At the HSEsol level, CaSn3O7 in Cc shows an average volume per atom of 11.9 Å3/atom.

According to r2SCAN+rVV10, RbY3Hf2O9 in P2_1 has a density of 6.74 g cm⁻³, a formation energy with respect to competing phases of 41 meV atom⁻¹ and an E_coh of 7.18 eV per atom.

At the r2SCAN meta-GGA level, the H interstitial in Fe6Ga2Al in C2/m shows an Eb of one added H atom of -0.32 eV, a relaxation volume of one H interstitial of 3.0 Å³, a ΔM_tot of the cell on adding one H atom of 0.05 μB and a decrease in total magnetic moment on adding one H atom of -0.05 μB.

According to r2SCAN meta-GGA, CoVTe2 in P-3m1 has a calculated bandgap energy of 0.00 eV.

According to HSE06 hybrid DFT, ThCN in C2/m has a calculated bandgap energy of 2.57 eV.

At the a fit to the RPA's screening (on r2SCAN's bands) level, In2AlAs3 in C222_1 shows an inverse screening length of 1.16 Å⁻¹.

According to r2SCAN meta-GGA, full-Heusler Pd2MnGe has a modulus of rigidity of 24 GPa and a Young's modulus of 69 GPa.

According to r2SCAN meta-GGA, Ta2Nb4SbS7 in Pm has a density of 6.17 g cm⁻³, an E_coh of 5.69 eV per atom and a D(EF) of 0.36 per eV per atom.

According to r2SCAN meta-GGA, Ta2CrFeC3 in Cm has an average volume per atom of 11.1 Å3/atom.

According to r2SCAN meta-GGA, Li4BaZn in P-6m2 has a density of 2.47 g cm⁻³, a formation energy with respect to competing phases of 21 meV atom⁻¹, an E_coh of 1.69 eV per atom and a D(EF) of 0.60 per eV per atom.

According to HSE06 hybrid DFT, cubic pyrochlore Tm2Ge2O7 (remark: 4f levels left out) has a calculated bandgap energy of 5.44 eV.

According to r2SCAN meta-GGA, the (10-1) surface of Mg2ZnO3 in C2/m has a surface energy per unit area of 1.00 J/m^2.

According to r2SCANh, LiRh2O4 in P2/m has a calculated smallest direct band-gap energy Eg,dir of 0.29 eV, a density of 6.08 g cm⁻³ and a formation energy with respect to competing phases of 85 meV atom⁻¹.

According to r2SCAN meta-GGA, SrTa2O6 in P42/mnm has a density of 7.56 g cm⁻³, a formation energy with respect to competing phases of 153 meV atom⁻¹ and an E_coh of 7.00 eV per atom.

According to rev-vdW-DF2, Na3LiPt4As4S8 in P1 (remark: with spin-orbit coupling) has a formation energy with respect to competing phases of 52 meV atom⁻¹.

According to r2SCAN meta-GGA, a (112)-oriented surface of FePt in I4_1/amd has a surface energy per unit area of 1.81 J/m^2.